Relaxed structures from a DFT study of As on Se's site at the Se core of the 30° Shockley partial in ZnSe (F-43m)

They can include metastable forms and reference structures, such as a clean host or a free molecule. Learned potentials proposed many of the starting structures, and made any amorphous part.

The defect in the dipole's cell (AsSe287Zn288, charge -1), relaxed in r2SCAN:
576
Lattice="21.4935 -19.6491 0.9503 20.2659 19.6491 -1.1305 0 0 16.0278" pbc="T T T"
Se 11.012 9.383 -0.538
Zn 27.24 10.264 -0.522
Se 27.239 12.686 -0.483
Se 15.69 6.113 -0.379
Zn 24.956 6.979 -0.411
Se 17.987 9.385 -0.378
Se 24.939 9.414 -0.429
Zn 13.329 10.179 -0.439
Zn 20.3 10.21 -0.376
Se 13.357 12.659 -0.436
Se 20.312 12.661 -0.354
Zn 15.687 13.461 -0.364
Zn 22.63 13.502 -0.386
Zn 22.722 3.689 -0.267
Se 22.665 6.134 -0.349
Zn 17.996 6.926 -0.346
Se 22.661 15.941 -0.316
Zn 18.079 16.761 -0.27
Se 25.248 -0.422 -0.067
Zn 20.608 0.41 -0.082
Zn 27.491 0.466 -0.091
Zn 13.684 0.391 -0.031
Se 16.165 -3.692 0.147
Se 23.119 -3.679 0.096
Zn 18.448 -2.864 0.085
Zn 25.426 -2.882 0.123
Se 27.865 -6.945 0.249
Se 30.204 -3.627 0.232
Se 13.921 -6.969 0.329
Zn 30.185 -6.136 0.324
Zn 11.541 -2.853 0.29
Zn 9.293 -6.145 0.543
Se 9.276 -3.738 0.618
Zn 32.556 -2.918 0.573
Se 37.232 -3.722 0.66
Zn 4.722 -2.846 0.755
Se 39.687 -0.428 0.805
Se 4.803 -0.422 0.854
Se 32.767 -0.42 0.852
Zn 37.415 0.413 0.856
Zn 9.376 0.297 1.018
Zn 2.556 0.437 0.957
Se 37.577 2.862 1.057
Zn 5.16 3.646 1.119
Zn 33.082 3.796 1.2
Se 33.067 6.209 1.269
Zn 30.742 0.67 1.402
Se 9.823 2.77 1.352
Zn 7.508 6.879 1.378
Se 30.752 3.034 1.451
Se 12.167 6.042 1.533
Zn 28.413 7.035 1.459
Se 28.41 9.454 1.47
Zn 26.089 13.515 1.536
Zn 12.153 3.521 1.589
Se 26.133 6.161 1.589
Zn 14.47 6.878 1.611
Se 14.493 9.36 1.571
Se 21.467 9.396 1.626
Zn 16.809 10.181 1.622
Zn 23.773 10.234 1.582
Se 16.838 12.647 1.64
Se 23.775 12.671 1.609
Se 16.957 2.851 1.726
Se 23.9 2.86 1.746
Zn 19.248 3.671 1.747
Zn 26.16 3.728 1.663
Se 19.187 6.124 1.664
Zn 21.487 6.949 1.653
Zn 19.162 13.477 1.655
Se 19.209 15.932 1.726
Zn 21.543 16.782 1.7
Se 21.788 -0.417 1.937
Se 28.709 -0.408 1.938
Zn 17.144 0.401 1.917
Zn 24.064 0.416 1.919
Se 14.882 -0.426 1.974
Se 24.234 -16.767 2.122
Zn 19.645 -15.95 2.129
Se 19.631 -3.682 2.098
Se 26.639 -3.673 2.148
Zn 14.971 -2.866 2.139
Zn 21.927 -2.869 2.086
Se 19.705 -13.496 2.207
Se 26.651 -13.497 2.239
Zn 22.041 -12.682 2.184
Se 22.044 -10.217 2.21
Zn 17.419 -9.39 2.247
Zn 24.369 -9.411 2.225
Se 17.387 -6.949 2.228
Se 24.354 -6.94 2.192
Zn 26.675 -6.153 2.237
Zn 19.691 -6.132 2.179
Zn 28.961 -2.898 2.193
Zn 15.127 -12.642 2.29
Se 29.018 -10.261 2.316
Se 15.107 -10.212 2.327
Se 31.353 -6.954 2.348
Zn 12.751 -6.131 2.334
Se 12.705 -3.716 2.286
Zn 31.333 -9.454 2.398
Zn 10.462 -9.384 2.481
Se 10.449 -6.967 2.53
Zn 33.687 -6.186 2.512
Se 33.733 -3.701 2.579
Zn 8.13 -2.806 2.62
Se 5.831 -3.714 2.739
Zn 36.089 -2.906 2.666
Se 36.231 -0.438 2.845
Zn 6.009 0.386 2.847
Zn 40.86 0.418 2.821
Se 1.373 -0.415 2.949
Zn 33.991 0.461 2.878
Se 8.223 -0.452 2.961
Zn 36.476 3.715 3.072
Se 6.25 2.851 3.207
Se 34.147 2.887 3.183
Zn 31.913 7.028 3.291
Zn 8.648 3.48 3.361
Se 8.666 6.028 3.399
Se 29.592 6.235 3.448
Zn 29.554 3.829 3.47
Zn 10.975 6.86 3.508
Se 11.001 9.362 3.465
Zn 27.242 10.266 3.487
Se 27.24 12.688 3.525
Se 13.437 2.799 3.634
Se 15.688 6.105 3.625
Zn 24.956 6.98 3.597
Se 17.987 9.383 3.629
Se 24.94 9.416 3.579
Zn 13.321 10.169 3.564
Zn 20.3 10.211 3.631
Se 13.352 12.651 3.57
Zn 15.683 13.457 3.642
Zn 22.634 13.505 3.622
Se 27.335 2.89 3.671
Zn 15.723 3.637 3.703
Zn 22.723 3.69 3.741
Se 22.666 6.135 3.659
Zn 17.994 6.923 3.659
Se 20.315 12.663 3.654
Se 22.667 15.948 3.693
Zn 18.076 16.759 3.736
Se 20.441 2.856 3.764
Se 11.441 -0.51 3.855
Se 18.328 -0.416 3.939
Se 25.249 -0.423 3.94
Zn 20.605 0.409 3.924
Zn 27.492 0.466 3.916
Zn 13.645 0.327 3.98
Se 20.752 -16.778 4.134
Zn 23.099 -15.955 4.109
Se 23.12 -3.68 4.103
Zn 18.443 -2.864 4.091
Zn 25.427 -2.883 4.131
Se 23.17 -13.489 4.193
Zn 18.572 -12.668 4.216
Zn 25.511 -12.681 4.217
Se 18.57 -10.219 4.245
Se 25.524 -10.205 4.24
Zn 20.888 -9.404 4.212
Se 20.863 -6.947 4.186
Zn 16.213 -6.124 4.232
Zn 23.175 -6.141 4.187
Se 16.157 -3.686 4.151
Se 30.203 -3.627 4.24
Se 16.247 -13.493 4.282
Zn 13.945 -9.388 4.338
Zn 27.859 -9.43 4.298
Se 13.918 -6.962 4.331
Se 27.863 -6.941 4.256
Zn 30.185 -6.136 4.332
Zn 11.561 -2.839 4.328
Se 11.63 -10.201 4.467
Zn 9.288 -6.121 4.551
Se 9.27 -3.717 4.607
Zn 32.555 -2.919 4.58
Se 37.229 -3.725 4.666
Zn 4.729 -2.842 4.757
Se 39.683 -0.43 4.813
Se 4.806 -0.399 4.875
Se 32.767 -0.42 4.86
Zn 37.411 0.413 4.864
Zn 2.543 0.429 4.963
Se 37.572 2.861 5.067
Zn 5.115 3.674 5.184
Zn 33.081 3.795 5.207
Se 33.067 6.209 5.276
Zn 30.742 0.669 5.409
Se 9.896 2.769 5.435
Zn 7.509 6.896 5.366
Se 30.752 3.034 5.458
Se 12.181 6.086 5.538
Zn 28.413 7.034 5.465
Se 28.41 9.453 5.477
Zn 26.095 13.525 5.54
Zn 12.198 3.599 5.586
Se 26.133 6.161 5.595
Zn 14.493 6.897 5.615
Se 14.497 9.373 5.578
Se 21.469 9.399 5.633
Zn 16.815 10.187 5.628
Zn 23.775 10.239 5.589
Se 16.84 12.651 5.646
Se 23.78 12.678 5.617
Se 16.953 2.851 5.73
Zn 26.161 3.728 5.669
Se 19.185 6.125 5.671
Zn 21.486 6.951 5.66
Zn 19.164 13.479 5.662
Se 19.209 15.934 5.732
Zn 21.54 16.783 5.708
Zn 10.259 0.286 5.756
Se 23.901 2.86 5.752
Zn 19.245 3.671 5.752
Se 21.788 -0.416 5.942
Se 28.709 -0.408 5.945
Zn 17.145 0.402 5.929
Zn 24.064 0.416 5.925
Se 14.884 -0.43 5.991
Se 24.238 -16.765 6.115
Zn 19.635 -15.947 6.143
Se 19.63 -3.682 6.102
Zn 21.926 -2.868 6.091
Se 19.7 -13.494 6.216
Se 26.651 -13.498 6.227
Zn 22.031 -12.675 6.195
Se 22.041 -10.213 6.219
Zn 24.365 -9.406 6.237
Se 17.386 -6.948 6.232
Se 24.353 -6.938 6.201
Zn 26.676 -6.154 6.247
Zn 19.69 -6.131 6.184
Se 26.639 -3.674 6.156
Zn 14.982 -2.868 6.157
Zn 28.961 -2.898 6.201
Zn 15.125 -12.641 6.296
Se 29.014 -10.257 6.314
Se 15.105 -10.211 6.331
Zn 17.418 -9.39 6.252
Zn 12.755 -6.148 6.348
Se 12.718 -3.732 6.303
Zn 31.336 -9.459 6.403
Se 31.352 -6.959 6.354
Zn 10.462 -9.385 6.486
Se 10.448 -6.968 6.53
Zn 33.687 -6.19 6.519
Se 33.732 -3.704 6.586
Zn 8.165 -2.851 6.646
Se 5.843 -3.695 6.744
Zn 36.088 -2.908 6.674
Zn 40.855 0.419 6.827
Se 8.21 -0.435 6.903
Se 36.23 -0.44 6.853
Zn 5.974 0.447 6.875
Zn 33.99 0.46 6.886
Se 1.369 -0.411 6.957
Zn 36.471 3.717 7.081
Se 6.272 2.886 7.194
Se 34.144 2.886 7.19
Zn 31.912 7.027 7.298
Zn 8.67 3.614 7.369
Se 8.661 6.102 7.4
Zn 29.554 3.829 7.478
Se 29.592 6.235 7.455
Zn 10.993 6.874 7.53
Se 11.005 9.372 7.476
Zn 27.241 10.267 7.492
Se 27.239 12.69 7.53
Se 13.445 2.828 7.639
Se 15.689 6.111 7.635
Zn 24.957 6.981 7.602
Se 17.988 9.385 7.636
Se 24.94 9.416 7.585
Zn 13.325 10.173 7.575
Zn 20.301 10.212 7.639
Se 13.354 12.654 7.578
Zn 22.634 13.507 7.63
Se 27.335 2.891 7.678
Zn 15.742 3.647 7.715
Zn 22.723 3.69 7.747
Se 22.666 6.135 7.665
Zn 17.996 6.926 7.668
Se 20.315 12.664 7.66
Zn 15.685 13.458 7.651
Se 22.667 15.95 7.698
Zn 18.077 16.759 7.745
Se 20.441 2.857 7.769
Se 11.45 -0.466 7.93
Se 18.334 -0.418 7.945
Se 25.249 -0.421 7.947
Zn 20.609 0.41 7.932
Zn 27.492 0.466 7.923
Zn 13.688 0.389 7.982
Se 20.761 -16.776 8.136
Zn 23.108 -15.951 8.124
Se 23.118 -3.676 8.109
Zn 18.45 -2.865 8.099
Zn 25.426 -2.881 8.137
Se 23.171 -13.487 8.197
Zn 18.567 -12.664 8.225
Zn 25.514 -12.69 8.231
Se 25.526 -10.214 8.244
Zn 20.884 -9.4 8.221
Se 20.861 -6.944 8.193
Zn 16.217 -6.13 8.239
Zn 23.171 -6.136 8.194
Se 16.166 -3.693 8.161
Se 30.203 -3.63 8.246
Se 16.244 -13.492 8.289
Se 18.566 -10.216 8.253
Zn 13.947 -9.395 8.347
Zn 27.863 -9.443 8.313
Se 13.922 -6.97 8.342
Se 27.864 -6.95 8.263
Zn 30.185 -6.14 8.338
Zn 11.545 -2.861 8.303
Se 11.629 -10.202 8.473
Zn 9.293 -6.14 8.554
Se 9.273 -3.73 8.627
Zn 32.554 -2.921 8.587
Se 37.23 -3.724 8.674
Zn 4.729 -2.839 8.766
Se 39.685 -0.429 8.821
Se 4.808 -0.397 8.876
Se 32.766 -0.421 8.867
Zn 37.413 0.413 8.87
Zn 2.545 0.432 8.971
Zn 9.391 0.282 9.062
Se 37.573 2.861 9.071
Zn 5.127 3.674 9.207
Zn 33.081 3.796 9.216
Se 33.066 6.209 9.284
Zn 30.742 0.669 9.417
Se 9.816 2.762 9.381
Zn 7.516 6.884 9.42
Se 30.752 3.034 9.465
Se 12.163 6.042 9.55
Zn 28.413 7.035 9.472
Se 28.41 9.454 9.482
Zn 26.088 13.517 9.548
Zn 12.165 3.527 9.605
Se 26.133 6.161 9.602
Zn 14.472 6.878 9.626
Se 14.491 9.359 9.585
Se 21.467 9.397 9.64
Zn 16.809 10.18 9.636
Zn 23.773 10.235 9.596
Se 23.775 12.672 9.623
Se 16.959 2.85 9.737
Zn 26.16 3.729 9.676
Se 19.187 6.124 9.678
Zn 21.487 6.95 9.666
Se 16.838 12.646 9.653
Zn 19.162 13.478 9.669
Se 19.211 15.933 9.739
Zn 21.545 16.785 9.718
Se 23.9 2.86 9.759
Zn 19.25 3.67 9.76
Zn 17.144 0.399 9.93
Zn 24.065 0.417 9.933
Se 14.881 -0.428 9.987
Se 21.788 -0.416 9.951
Se 28.709 -0.408 9.952
Se 24.246 -16.763 10.119
Zn 19.637 -15.947 10.146
Se 19.631 -3.682 10.112
Zn 21.927 -2.868 10.101
Se 19.699 -13.493 10.22
Se 26.654 -13.498 10.236
Zn 22.03 -12.674 10.204
Se 22.04 -10.212 10.223
Zn 24.363 -9.402 10.238
Se 17.386 -6.948 10.243
Se 24.353 -6.935 10.204
Zn 19.69 -6.131 10.195
Se 26.639 -3.673 10.161
Zn 14.972 -2.869 10.152
Zn 28.961 -2.898 10.206
Zn 15.126 -12.642 10.306
Se 29.016 -10.264 10.331
Se 15.106 -10.212 10.341
Zn 17.418 -9.39 10.263
Zn 26.675 -6.152 10.251
Zn 12.752 -6.133 10.347
Se 12.706 -3.719 10.299
Zn 31.335 -9.456 10.417
Se 31.352 -6.958 10.362
Zn 10.462 -9.385 10.492
Se 10.45 -6.968 10.539
Zn 33.687 -6.189 10.527
Se 33.733 -3.703 10.593
Zn 8.131 -2.818 10.643
Se 5.828 -3.711 10.75
Zn 36.088 -2.907 10.681
Zn 40.864 0.419 10.834
Se 36.231 -0.439 10.86
Zn 6.01 0.391 10.905
Zn 33.991 0.461 10.892
Se 8.221 -0.463 10.985
Se 1.379 -0.412 10.966
Zn 36.476 3.715 11.088
Se 6.252 2.853 11.196
Se 34.147 2.887 11.197
Zn 31.912 7.028 11.305
Zn 8.653 3.48 11.413
Se 8.666 6.028 11.425
Zn 29.554 3.829 11.485
Se 29.591 6.235 11.462
Zn 10.976 6.86 11.534
Se 11.002 9.363 11.481
Zn 27.24 10.265 11.499
Se 27.238 12.685 11.537
Se 13.442 2.798 11.643
Se 15.689 6.105 11.638
Zn 24.956 6.979 11.61
Se 17.987 9.382 11.642
Se 24.939 9.414 11.592
Zn 13.321 10.169 11.58
Zn 20.299 10.21 11.645
Se 13.353 12.651 11.584
Zn 22.632 13.504 11.637
Se 27.335 2.89 11.685
Zn 15.726 3.637 11.714
Se 22.665 6.134 11.672
Zn 17.995 6.922 11.673
Se 20.314 12.662 11.668
Zn 15.683 13.457 11.656
Se 22.667 15.945 11.708
Se 20.441 2.856 11.778
Zn 22.723 3.689 11.755
Zn 18.078 16.76 11.75
Se 11.442 -0.516 11.867
Zn 20.604 0.409 11.938
Zn 27.492 0.466 11.93
Se 18.327 -0.417 11.953
Se 25.249 -0.423 11.954
Zn 13.644 0.325 11.994
Se 20.759 -16.777 12.137
Zn 23.108 -15.953 12.135
Se 23.12 -3.679 12.117
Zn 18.443 -2.864 12.106
Zn 25.428 -2.882 12.145
Se 23.171 -13.486 12.199
Zn 18.572 -12.667 12.235
Zn 25.509 -12.673 12.236
Se 25.524 -10.198 12.243
Zn 20.888 -9.403 12.231
Se 20.863 -6.947 12.201
Zn 16.213 -6.124 12.247
Zn 23.175 -6.141 12.203
Se 16.157 -3.686 12.165
Se 16.247 -13.493 12.297
Se 18.57 -10.218 12.26
Zn 27.86 -9.427 12.318
Se 13.917 -6.962 12.346
Se 27.863 -6.938 12.268
Zn 30.186 -6.134 12.346
Se 30.204 -3.626 12.253
Zn 11.559 -2.843 12.344
Zn 13.945 -9.389 12.353
Se 11.629 -10.201 12.48
Zn 9.288 -6.132 12.563
Se 9.273 -3.731 12.62
Zn 32.556 -2.918 12.594
Se 37.23 -3.725 12.68
Zn 4.73 -2.841 12.777
Se 39.687 -0.429 12.826
Se 4.812 -0.415 12.904
Se 32.767 -0.419 12.874
Zn 37.416 0.413 12.876
Zn 2.563 0.444 12.982
Se 37.578 2.862 13.079
Zn 33.082 3.796 13.222
Zn 5.174 3.669 13.274
Se 33.067 6.21 13.291
Zn 30.742 0.67 13.424
Zn 7.506 6.898 13.405
Se 9.912 2.771 13.455
Se 30.752 3.035 13.472
Zn 28.412 7.034 13.479
Se 28.409 9.452 13.49
Zn 12.198 3.597 13.597
Se 12.186 6.088 13.555
Se 26.133 6.16 13.609
Zn 14.493 6.898 13.629
Se 14.5 9.375 13.592
Se 21.467 9.397 13.647
Zn 16.816 10.188 13.642
Zn 23.774 10.236 13.602
Se 23.779 12.674 13.63
Zn 26.093 13.523 13.554
Se 16.953 2.851 13.743
Zn 26.16 3.727 13.684
Se 19.185 6.124 13.685
Zn 21.485 6.95 13.673
Se 16.841 12.652 13.66
Zn 19.164 13.481 13.675
Se 19.21 15.935 13.745
Zn 21.543 16.788 13.721
Zn 10.241 0.285 13.759
Se 23.9 2.859 13.767
Zn 19.244 3.67 13.766
Zn 17.144 0.403 13.943
Zn 24.064 0.416 13.939
Se 14.884 -0.429 14.004
Se 21.788 -0.417 13.956
Se 28.709 -0.407 13.959
Se 24.249 -16.759 14.113
Se 19.63 -3.682 14.117
Zn 21.926 -2.869 14.106
Zn 19.646 -15.949 14.155
Se 19.706 -13.495 14.229
Se 26.649 -13.472 14.222
Zn 22.042 -12.681 14.215
Se 22.045 -10.217 14.233
Se 17.386 -6.948 14.247
Se 24.355 -6.94 14.215
Zn 19.69 -6.132 14.201
Se 26.64 -3.673 14.17
Zn 14.979 -2.866 14.171
Zn 28.961 -2.897 14.214
Zn 15.126 -12.641 14.312
Se 15.105 -10.211 14.346
Se 29.018 -10.248 14.328
Zn 17.418 -9.39 14.268
Zn 24.37 -9.411 14.252
Zn 26.676 -6.153 14.261
Se 12.717 -3.733 14.319
Zn 31.337 -9.453 14.421
Se 31.354 -6.954 14.368
Zn 12.753 -6.147 14.363
Zn 10.461 -9.388 14.5
Se 10.448 -6.972 14.545
Zn 33.689 -6.186 14.533
Se 33.734 -3.701 14.599
Zn 8.171 -2.859 14.661
Zn 36.09 -2.906 14.687
Se 5.844 -3.705 14.761
Zn 40.864 0.421 14.84
Se 8.209 -0.46 14.902
Se 36.232 -0.438 14.866
Zn 5.994 0.544 14.898
Zn 33.992 0.461 14.899
Se 1.375 -0.41 14.969
Zn 36.477 3.716 15.093
As 6.271 2.885 15.21
Se 34.148 2.887 15.204
Zn 31.912 7.028 15.313
Zn 8.556 3.573 15.364
Se 8.679 6.106 15.412
Zn 29.554 3.829 15.492
Se 29.591 6.235 15.47
Zn 10.989 6.882 15.543
Se 13.449 2.831 15.653
Se 27.335 2.89 15.692
Zn 15.742 3.649 15.73
Se 20.44 2.857 15.783
Se 11.453 -0.465 15.941
Se 18.333 -0.417 15.96
Se 20.768 -16.777 16.148
Zn 23.131 -15.968 16.133
Se 23.183 -13.496 16.211
Zn 18.573 -12.668 16.239
Zn 25.534 -12.7 16.246
Zn 20.889 -9.404 16.235
Se 20.863 -6.947 16.207
Zn 23.174 -6.14 16.209
Se 16.247 -13.492 16.303
Se 18.569 -10.218 16.266
Se 25.53 -10.215 16.259
Zn 27.863 -9.439 16.326
Zn 16.216 -6.129 16.254
Zn 13.946 -9.394 16.362
Se 11.628 -10.201 16.489
